Compound & Space group & System & Functional & Remark & Result \\
\hline
tetragonal manganese mononitride (MnN) & I4/mmm & S on the N site (SN), 1 of 16 replaced & r2SCAN meta-GGA & - & energy of substitution 1.33 eV \\
monoclinic MoReS$_3$Te & Pm & - & rVV10 & - & D(E) averaged from about 0.2 eV below to about 0.2 eV above E$_F$ 0.643 states/eV per atom; VRH shear modulus G 23.14 GPa; aggregate Young's modulus Y (VRH) 59.59 GPa; ν$_H$ 0.287 \\
trigonal ordered Cd$_{0.5}$Zn$_{0.5}$S$_{0.25}$Se$_{0.75}$ & P3m1 & neutral Zn vacancy (VZn) (next to 4 Se), 32-atom cell, chemical potentials of the pure elements & PET-OMat-S (machine-learned potential) & - & formation energy E$_f$ 3.04 eV \\
monoclinic NbSnSe$_4$ & C2/m & nanosheet, 2 layers thick & r²SCAN+D3(BJ) & doubtful & vacuum work function 5.51 eV \\
cubic Bi$_5$S$_8$ & F-43m & neutral interstitial Bi (Bi$_{\mathrm{i}}$), supercell size: 26 atoms, chemical potential limit: Bi-rich & GGA-PBEsol & - & formation energy E$_f$ -2.01 eV \\
triclinic Sn$_3$Si$_4$C$_3$ & P1 & neutral C vacancy (VC) (site 3 of 3), 30-atom cell, chemical potentials of the pure elements & r2SCAN meta-GGA & - & formation energy E$_f$ 0.96 eV \\
tetragonal ZrNi$_2$Ge$_3$ & I4/mmm & - & rev-vdW-DF2 & - & D(E) averaged from about 0.4 eV below to about 0.4 eV above E$_F$ 0.419 states/eV per atom \\
cubic LaCrCl$_6$ & Fm-3m & - & HSE06 hybrid DFT & - & computed band gap 3.26 eV \\
monoclinic Cu$_3$Al$_5$ & C2/m & (100) facet, slab thickness = 4.6 Å & r2SCAN meta-GGA & - & nearest-neighbor distance averaged over all atoms 2.480 angstrom; extent of the slab's atomic coordinates along the surface normal 4.020 angstrom; shortest interatomic distance 2.453 angstrom \\
orthorhombic Ti$_2$Si$_3$C$_5$ & Imm2 & N on the C site (NC) (next to 4 Si), 1 of 25 replaced & HSE06 hybrid DFT & - & computed max. energy gap near E$_F$ 1.647 eV; computed E$_{gap}$ (HOMO-LUMO) 0.000 eV \\
triclinic ordered Mg$_{0.25}$Hg$_{0.25}$Zn$_{0.5}$Te$_{0.25}$Se$_{0.75}$ & P1 & - & PET-MAD-S 1.6+D3(BJ) (machine-learned potential) & - & transverse acoustic velocity v$_T$ in polycrystalline form 1.902 km s⁻¹; Debye temperature from elastic wave velocities 213.7 K \\
PtPd$_8$Sn$_2$ & - & (001) thin film, ~12 Å thick, indexed on the ordered crystal's axes, outermost Pd replaced by Au & HSE06 hybrid DFT & - & computed band gap 0.00 eV \\